Calculated properties

- monoclinic TaAsP (C2/m), (100) facet, film thickness 8.0 Å: r²SCAN avg. NN distance rNN 2.502 Å, slab thickness d between the centres of the outermost atoms 6.981 Å, minimum nearest-neighbour distance 2.360 Å
- orthorhombic tantalum(V) oxide (Cmmm), (110) facet, film thickness 3.7 Å: GGA-PBE avg. NN distance rNN 1.897 Å, slab thickness d between the centres of the outermost atoms 2.338 Å, minimum nearest-neighbour distance 1.827 Å
- rhombohedral In2CS (R3m), (11-20) facet, film thickness 5.7 Å: GGA-PBEsol avg. NN distance rNN 2.232 Å, slab thickness d between the centres of the outermost atoms 4.118 Å, minimum nearest-neighbour distance 2.104 Å
- epsilon-Cu3Sn (Pmmn), (100) facet, film thickness 4.3 Å: r²SCAN avg. NN distance rNN 2.598 Å, slab thickness d between the centres of the outermost atoms 2.659 Å, minimum nearest-neighbour distance 2.533 Å